First-principles data

RhCsSe2 (space group R3m) / TASK / mean electron mass: 0.51 m_e
CdCa3O4 (space group Pm-3m) / vdW-DF / mean electron mass: 0.23 m_e
ZnSr2NAs (space group P2_1/m) / PBEsol+D3(BJ) (remark: doubtful) / mean electron mass: 0.13 m_e
CdHg4Te5 (space group R3m) / HISS / mean electron mass: 0.03 m_e; vs measured: Hg0.8Cd0.2Te (alloy, F-43m): electron mass 0.047 m_e (3.4e+18 carriers per cm³, 300 K, at Fermi level, degenerate n-type, transverse magnetic field thermopower)
RbCsTl2BrCl3 (space group Pm) / PBEsol / mean electron mass: 0.46 m_e
Zn4As2IBr (space group I-4) / rev-vdW-DF2 / mean electron mass: 0.10 m_e
In2Ga2Se3S (space group Pm) / HLE16 / mean electron mass: 0.59 m_e
Ca2CdIBr5 (space group Cm) / r2SCAN+D3(BJ) / mean electron mass: 0.40 m_e
CdZnLi2Rb2Se4 (space group C222) / r2SCAN+D3(BJ)-ATM / mean electron mass: 0.22 m_e
Bi4Se3O4 (space group Amm2) / mBJ / mean electron mass: 0.52 m_e
Li2Cs2SSe (space group P4mm) / r²SCAN (remark: doubtful) / mean electron mass: 0.66 m_e
Pb2SrS3 (space group P-3m1) / PBEsol / mean electron mass: 0.22 m_e
TiZrBa2N4 (space group I-4) / PBEsol (remark: doubtful) / mean electron mass: 1.34 m_e
BaCaOsO6 (space group P3) / MS0 / mean electron mass: 1.38 m_e
Zn4MgSSe4 (space group I-4m2) / LDA / mean electron mass: 0.11 m_e
ZnInTlMgF6 (space group F-43m) / LDA / mean electron mass: 0.42 m_e
Ca4SrBaP4 (space group C2/m) / mBEEF (remark: doubtful) / mean electron mass: 0.71 m_e
Ba2FrF5 (space group I4/mmm) / HSE06 / mean electron mass: 0.47 m_e
MgZnSe2 (space group P3m1) / WC / mean electron mass: 0.13 m_e
NbLa2AsO8 (space group I-4m2) / MS-PBEl / mean electron mass: 0.99 m_e
Sn3S4Se2 (space group P3m1) / r2SCAN+rVV10 / mean electron mass: 0.40 m_e
Sn2Ba4SeS7 (space group P1) / HSE06 / mean electron mass: 0.46 m_e
InAl4As4Bi (space group R3m) / r²SCAN / mean electron mass: 0.08 m_e
SnPbK2Sb2 (space group P3m1) / PBEsol (remark: doubtful: the gap is so narrow that the bands may be inverted) / mean electron mass: 0.23 m_e